Simulation summary

| Crystal | Symmetry | Functional | Remark | Formation energy per atom [eV/atom] |
|---|---|---|---|---|
| orthorhombic Zr2TiV3O2 | Imm2 | PBEsol | - | -1.21 |
| In2GeS | I-42d | PBEsol | - | -0.21 |
| monoclinic CdZn3W4O16 | P2 | LDA | doubtful: it includes the strain energy of another functional's geometry | -2.24 |
| monoclinic ordered In0.5Al0.5Se | C2/m | PET-OMAD-S (machine-learned potential) | - | -0.60 |
| orthorhombic GaB4N3P2 | Imm2 | PET-MAD-S 1.6 (machine-learned potential) | - | -0.25 |
| monoclinic Fe2Bi2O7 | C2/m | vdW-DF-cx | - | -1.16 |
| orthorhombic AgAlO2 | - | LDA | - | -2.07 |
| hexagonal AgZr3 | P-6m2 | MS-PBEl | - | 0.05 |
| trigonal Zr2N2Se | P-3m1 | RPA@r2SCAN | - | -1.75 |
| monoclinic Ag2BiSbSe4 | P2/m | PBEsol | - | -0.21 |
| rhombohedral Al5P3Bi2 | R3m | PET-OMat-S (machine-learned potential) | - | -0.22 |
| orthorhombic AgIn | Pmma | SCAN | doubtful: it includes the strain energy of another functional's geometry | -0.01 |
| orthorhombic Hf2TaNbGe2 | Immm | r2SCAN+D3(BJ)-ATM+SOC | - | -0.68 |
| Ga3AlP2Sb2 | P3m1 | r2SCAN | - | -0.34 |
| monoclinic Ba5SrO2S4 | C2/m | r2SCAN | - | -2.49 |
| monoclinic AcLaTl2Se3S | Pm | optB86b-vdW | doubtful: it includes the strain energy of another functional's geometry | -1.49 |
| orthorhombic Be2PN3 | Cmc2_1 | PBEsol | - | -1.12 |
| rhombohedral LaPd2Sb | R-3m | PBEsol | - | -0.85 |
| HfTiMnAu | P4mm | r2SCAN+rVV10 | - | -0.31 |
| BiInO3 | Cm | LDA | - | -1.45 |
| orthorhombic MgSbAs | I2_12_12_1 | PBEsol | - | -0.23 |
| trigonal MgLaAu2Zn2 | P-3m1 | vdW-DF-C09 | - | -0.53 |
| rhombohedral LuRhH6 | R-3m | SevenNet-0 (machine-learned potential) | - | -0.37 |
| trigonal Sn2SSe2Te | P3m1 | rVV10 | - | -0.26 |
| tetragonal ordered Ta0.75Nb0.25Rh | I4/mmm | LDA | - | -0.47 |
| monoclinic Y4InGa3Se2 | Pm | HSE06 | - | -1.24 |
| palmierite-type Sr3V2O8 | - | MS-B86bl | - | -2.77 |
| cubic Ba3GaO | Pm-3m | r2SCAN | - | -1.29 |
| SnReS4 | Cm | optB88-vdW | - | -0.35 |
| tetragonal ScHfZn4 | P4/mmm | HSE06 | - | -0.20 |
| tetragonal Na2AlGaSe4 | I-4 | PET-OMAD-S (machine-learned potential) | - | -0.91 |
| trigonal Hf2ZrS4Te2 | P3m1 | r2SCAN+rVV10 | - | -1.57 |